formula & space group & case & functional & remark & result \\
\hline
A-type Y2O3 & P-3m1 & - & PBEsol & - & directionally averaged hole effective mass (harmonic mean) 0.869 m_0 \\
La2YBiO4Te2 & Amm2, #38 & uniaxially strained by -3% along [010] & PBEsol & - & directionally averaged hole effective mass (harmonic mean) 0.557 m_0; E_strained − E_unstrained 7.958 meV per atom; tension-positive uniaxial stress -4.132 GPa \\
Cs2NaNF6 & Fm-3m, #225 & external pressure of 6 GPa & PBEsol & doubtful & directionally averaged hole effective mass (harmonic mean) 6.379 m_0 \\
Mg2MnCl6 & C2/m, #12 & FM ordering & rev-vdW-DF2 & doubtful & directionally averaged hole effective mass (harmonic mean) 1.596 m_0 \\
okayamalite (Ca2B2SiO7) & - & uniaxially strained by +1% along [100] & GLLB-SC & doubtful & directionally averaged hole effective mass (harmonic mean) 7.228 m_0 \\
AuAlGeSe4 & I-4, #82 & with the lattice vectors of AuAlSiSe4 & MS2 & - & directionally averaged hole effective mass (harmonic mean) 0.297 m_0 \\
Pb3Sn3S4Se2 & P3m1, #156 & - & r2SCAN & doubtful: the gap is so narrow that the bands may be inverted & directionally averaged hole effective mass (harmonic mean) 0.171 m_0 \\
Mo2SnS2Se4 & P3m1, #156 & - & HSE06 & doubtful: the gap is so narrow that the bands may be inverted & directionally averaged hole effective mass (harmonic mean) 0.847 m_0 \\
ScSiGeTaO8 & I-4m2 & +2.4% biaxial strain in the (001) plane, other dimensions held & PBEsol & - & directionally averaged hole effective mass (harmonic mean) 2.590 m_0; E_strained − E_unstrained 16.05 meV per atom; mean in-plane stress (negative in compression) 9.708 GPa \\
C4H10Se & P1, #1 & +0.5% biaxial strain parallel to (010) & r2SCAN+D3(BJ) & - & directionally averaged hole effective mass (harmonic mean) 3.944 m_0 \\
MgK2SnS4 & P-42m, #111 & - & PBEsol & doubtful & directionally averaged hole effective mass (harmonic mean) 1.767 m_0 \\
BaTiPb2O6 & P4mm, #99 & - & revTPSS & - & directionally averaged hole effective mass (harmonic mean) 1.560 m_0 \\